First-principles data

GaAlS3 in Cm | SevenNet-0+D3(BJ) (machine-learned potential) | lowest zone-centre optic mode frequency (negative when imaginary) 72.96 cm⁻¹